First-principles data

formula; symmetry; case; theory; formation energy E_f [eV]
HfZr2CrN4; I-4m2; neutral Zr-on-Hf antisite, 32-atom cell, from the pure elements; PET-OMat-S (machine-learned potential); 0.09
TiNbV4; F-43m; neutral V-on-Ti antisite, 24-atom cell, from the pure elements; DFT (r2SCAN); 0.15